Calculated properties

crystal	symmetry	functional	calculated electronic band gap [eV]
Hf1 Mg1 O3	P4mm, tetragonal	r2SCAN+D3(BJ)	2.60